First-principles data

orthorhombic C1 Hf3 N3 V1 (space group Amm2, #38) was studied in SCAN, where its calculated VBM–CBM gap equals 0.00 eV. Within r²SCAN, rhombohedral C2 Mo1 Ti1 (space group R-3m, #166) (uniaxial strain ∥ [0001]: +1.2%) is found to have a calculated VBM–CBM gap of 0.00 eV. Within LDA, trigonal As1 In3 P2 (space group P3m1, #156) (-1.5% isotropic strain within the (0001) plane) is found to have a calculated VBM–CBM gap of 0.18 eV. Within PBEsol, tetragonal Ge1 Nb1 O8 Sc1 Si1 (space group I-4m2, #119) is found to have a calculated VBM–CBM gap of 3.13 eV. Within revPBE, trigonal C1 Si1 (space group P3m1, #156) is found to have a calculated VBM–CBM gap of 1.79 eV. Experimentally, C1 Si1 (phase not stated) has a band gap of 2.3 eV (298 K, one of two polymorphs). Within PBE0, zinc-blende BP (space group F-43m, #216) is found to have a calculated VBM–CBM gap of 2.76 eV. When it is measured, the band gap is 2.0 eV (298 K). tetragonal Ge1 Si6 Sn1 (space group P-42m, #111) (under 6 GPa) was studied in B3LYP, where its calculated VBM–CBM gap equals 1.26 eV. Within LDA, rhombohedral Se1 Te1 Zn2 (space group R3m, #160) is found to have a calculated VBM–CBM gap of 0.48 eV. When ZnSe0.5Te0.5 (alloy, F-43m) is measured, the band gap is 2.3 eV. BaCdOSe (space group Pm) (on the lattice of BaHgOSe) was studied in HSE06, where its calculated VBM–CBM gap equals 1.23 eV. Within PBEsol, Li2TaSbO6 (space group R3) is found to have a calculated VBM–CBM gap of 2.70 eV. Within r2SCAN+D4, monoclinic Al3 As2 Sb1 (space group Cm, #8) is found to have a calculated VBM–CBM gap of 1.33 eV. Within GLLB-SC, AuScCl4 (space group C2/m) (at 1.5 GPa) is found to have a calculated VBM–CBM gap of 2.78 eV. Within HSE06@PBE, MgCdZnSe3 (space group P3m1) is found to have a calculated VBM–CBM gap of 1.96 eV. rhombohedral Bi5 Sb3 (space group R3m, #160) (under 1.5 GPa) was studied in HSE06, where its calculated VBM–CBM gap equals 0.00 eV. Within PBEsol, YLuSi2O7 (space group C2) (-0.8% uniaxial strain along [001]) is found to have a calculated VBM–CBM gap of 4.68 eV. Within HSE06@PBE, thortveitite-type Y2Si2O7 is found to have a calculated VBM–CBM gap of 6.69 eV. Within LDA, baddeleyite-type TiO2 is found to have a calculated VBM–CBM gap of 2.10 eV. When TiO2 (anatase, I41/amd) is measured, the band gap is 3.29 eV. orthorhombic Ba1 Li4 Mg1 Si2 (space group Pmm2, #25) (-3.6% isotropic strain within the (100) plane) was studied in r²SCAN, where its calculated VBM–CBM gap equals 0.00 eV. hexagonal La1 Mg2 (space group P6_3/mmc, #194) was studied in PBEsol+D3(BJ)+U, where its calculated VBM–CBM gap equals 0.00 eV. When La1 Mg2 (C15, Fd-3m) is measured, the band gap is 0 eV (a metal, no gap). trigonal C8 Pb1 Si7 (space group P3m1, #156) was studied in GFN1-xTB (tight binding), where its calculated VBM–CBM gap equals 1.48 eV. GeTe (space group Cmcm) was studied in LDA+SOC, where its calculated VBM–CBM gap equals 0.18 eV. In experiments on GeTe (amorphous), the optical gap is 0.7 eV (amorphous). Within revPBE, a nanosheet of Ge2 S2 Se1 Te1 (biaxially strained in plane by +1.6%) is found to have a calculated VBM–CBM gap of 0.00 eV. Within LAK, orthorhombic Mo1 Ni2 W1 (space group Pmm2, #25) (+1.6% isotropic strain within the (100) plane) is found to have a calculated VBM–CBM gap of 0.00 eV. Within HSE06, monoclinic O4 Si1 Sn1 (space group P2, #3) is found to have a calculated VBM–CBM gap of 4.58 eV.